Calculated properties

loss of one H atom from adsorbed CH3C(CH)C(CH2)CH3 to the Ru(10-15) surface, leaving CH3C(C)C(CH2)CH3* and H* | optB88-vdW//rev-vdW-DF2 (remark: the same calculation in rev-vdW-DF2 missed its lab check) | activation barrier relative to the adsorbed reactant: 0.23 eV
surface reaction Al(CH3)2Br_ads → Al(CH3)Br_ads + CH3_ads over Mo(321) | rev-vdW-DF2 (remark: this method missed its lab check; the saddle is mainly another motion than the bond's breaking; further bonds break past the saddle) | activation barrier relative to the adsorbed reactant: 0.04 eV | energy of the activated complex relative to the reactant in the gas phase: -2.85 eV